## Zr₂SiAsTe₂ (P4̄m2)
GGA-PBEsol results
intrinsic (phonon-limited) resistivity along the easy transport direction at room temperature: 12.98 μΩ cm
ratio of the resistivity along the least conductive direction to that along the most conductive: 7.04
phonon contribution to the electrical resistivity at 77 K (Ziman formula): 2.42 μΩ cm
phonon-limited temperature coefficient of resistivity α (300 K): 0.379 % per K
Drude scattering time τ at room temperature: 19.0 fs
ħω_p (PBEsol): 3.76 eV

## PdAlO2 (R-3m)
GGA-PBEsol results
intrinsic (phonon-limited) resistivity along the easy transport direction at room temperature: 2.52 μΩ cm
ratio of the resistivity along the least conductive direction to that along the most conductive: 21.02
phonon contribution to the electrical resistivity at 77 K (Ziman formula): 0.49 μΩ cm
phonon-limited temperature coefficient of resistivity α (300 K): 0.41 % per K
Drude scattering time τ at room temperature: 83.5 fs
ħω_p (PBEsol): 3.99 eV

## LiCu₃Zn₂ (P3̄m1)
GGA-PBEsol results
intrinsic (phonon-limited) resistivity along the easy transport direction at room temperature: 5.57 μΩ cm
ratio of the resistivity along the least conductive direction to that along the most conductive: 1.02
phonon contribution to the electrical resistivity at 77 K (Ziman formula): 1.04 μΩ cm
phonon-limited temperature coefficient of resistivity α (300 K): 0.36 % per K
Drude scattering time τ at room temperature: 11.9 fs
ħω_p (PBEsol): 8.54 eV

## CuSe₂ (Pnnm)
GGA-PBEsol results
intrinsic (phonon-limited) resistivity along the easy transport direction at room temperature: 23.38 μΩ cm
ratio of the resistivity along the least conductive direction to that along the most conductive: 1.24
phonon contribution to the electrical resistivity at 77 K (Ziman formula): 5.02 μΩ cm
phonon-limited temperature coefficient of resistivity α (300 K): 0.35 % per K
Drude scattering time τ at room temperature: 8.1 fs
ħω_p (PBEsol): 4.83 eV
experiment: CuSe2 (phase not stated): plasma energy = 5.4 eV (approximate, free-carrier part with interband transitions removed, reflectivity Drude-oscillator fit)

## La₂TeI₂ (R3̄m)
GGA-PBEsol results
intrinsic (phonon-limited) resistivity along the easy transport direction at room temperature: 48.44 μΩ cm
ratio of the resistivity along the least conductive direction to that along the most conductive: 120.61
phonon contribution to the electrical resistivity at 77 K (Ziman formula): 16.04 μΩ cm
phonon-limited temperature coefficient of resistivity α (300 K): 0.34 % per K
Drude scattering time τ at room temperature: 9.0 fs
ħω_p (PBEsol): 2.74 eV

## CaNiN (P42/mmc)
r²SCAN results
intrinsic (phonon-limited) resistivity along the easy transport direction at room temperature: 2.90 μΩ cm
ratio of the resistivity along the least conductive direction to that along the most conductive: 41.81
temperature coefficient of the phonon-limited resistivity at room temperature in r2SCAN: 0.45 % per K

## La₂MgNi₂ (P4/mbm)
GGA-PBEsol results
intrinsic (phonon-limited) resistivity along the easy transport direction at room temperature: 42.22 μΩ cm
ratio of the resistivity along the least conductive direction to that along the most conductive: 1.29
phonon contribution to the electrical resistivity at 77 K (Ziman formula): 10.17 μΩ cm
phonon-limited temperature coefficient of resistivity α (300 K): 0.35 % per K
Drude scattering time τ at room temperature: 8.8 fs
ħω_p (PBEsol): 3.34 eV

## B33 HfPt (Cmcm)
r²SCAN results
intrinsic (phonon-limited) resistivity along the easy transport direction at room temperature: 13.91 μΩ cm

## Cu₂Al₃ (P3̄m1)
GGA-PBEsol results
intrinsic (phonon-limited) resistivity along the easy transport direction at room temperature: 6.92 μΩ cm
ratio of the resistivity along the least conductive direction to that along the most conductive: 1.25
phonon contribution to the electrical resistivity at 77 K (Ziman formula): 0.97 μΩ cm
phonon-limited temperature coefficient of resistivity α (300 K): 0.38 % per K
Drude scattering time τ at room temperature: 17.6 fs
ħω_p (PBEsol): 6.13 eV

## Sc₂H₃ (P4̄m2)
GGA-PBEsol results
intrinsic (phonon-limited) resistivity along the easy transport direction at room temperature: 24.73 μΩ cm
ratio of the resistivity along the least conductive direction to that along the most conductive: 1.18
phonon contribution to the electrical resistivity at 77 K (Ziman formula): 2.85 μΩ cm
phonon-limited temperature coefficient of resistivity α (300 K): 0.42 % per K
Drude scattering time τ at room temperature: 19.1 fs
ħω_p (PBEsol): 3.13 eV

## TiAl3-type NbGa₃
GGA-PBEsol results
intrinsic (phonon-limited) resistivity along the easy transport direction at room temperature: 22.96 μΩ cm
ratio of the resistivity along the least conductive direction to that along the most conductive: 1.08
phonon contribution to the electrical resistivity at 77 K (Ziman formula): 3.17 μΩ cm
phonon-limited temperature coefficient of resistivity α (300 K): 0.37 % per K
Drude scattering time τ at room temperature: 38.2 fs
ħω_p (PBEsol): 2.30 eV

## CsIr2P2 (I4/mmm)
GGA-PBEsol results
intrinsic (phonon-limited) resistivity along the easy transport direction at room temperature: 15.82 μΩ cm
ratio of the resistivity along the least conductive direction to that along the most conductive: 5.86
phonon contribution to the electrical resistivity at 77 K (Ziman formula): 3.20 μΩ cm
phonon-limited temperature coefficient of resistivity α (300 K): 0.38 % per K
Drude scattering time τ at room temperature: 18.9 fs
ħω_p (PBEsol): 3.44 eV

## NiAs-type ScTe
GGA-PBEsol results
intrinsic (phonon-limited) resistivity along the easy transport direction at room temperature: 34.92 μΩ cm
ratio of the resistivity along the least conductive direction to that along the most conductive: 1.60
phonon contribution to the electrical resistivity at 77 K (Ziman formula): 8.07 μΩ cm
phonon-limited temperature coefficient of resistivity α (300 K): 0.357 % per K
Drude scattering time τ at room temperature: 10.1 fs
ħω_p (PBEsol): 3.23 eV

## CsTi₂As₂H (P4/mmm)
GGA-PBEsol results
intrinsic (phonon-limited) resistivity along the easy transport direction at room temperature: 33.62 μΩ cm
ratio of the resistivity along the least conductive direction to that along the most conductive: 4.25
phonon contribution to the electrical resistivity at 77 K (Ziman formula): 5.92 μΩ cm
phonon-limited temperature coefficient of resistivity α (300 K): 0.38 % per K
Drude scattering time τ at room temperature: 11.2 fs
ħω_p (PBEsol): 3.11 eV

## ScAlSi (Cmcm)
r²SCAN results
intrinsic (phonon-limited) resistivity along the easy transport direction at room temperature: 12.12 μΩ cm
ratio of the resistivity along the least conductive direction to that along the most conductive: 2.42
ρ_ph(77 K) from Ziman's formula with r2SCAN: 1.42 μΩ cm
temperature coefficient of the phonon-limited resistivity at room temperature in r2SCAN: 0.40 % per K
Drude relaxation time at room temperature (r2SCAN): 16.9 fs
Drude plasma frequency calculated with r2SCAN: 4.20 eV

## Li2Pd (P-3m1)
r²SCAN results
intrinsic (phonon-limited) resistivity along the easy transport direction at room temperature: 2.92 μΩ cm
ratio of the resistivity along the least conductive direction to that along the most conductive: 3.67
ρ_ph(77 K) from Ziman's formula with r2SCAN: 0.86 μΩ cm
temperature coefficient of the phonon-limited resistivity at room temperature in r2SCAN: 0.381 % per K
Drude relaxation time at room temperature (r2SCAN): 24.4 fs
Drude plasma frequency calculated with r2SCAN: 5.95 eV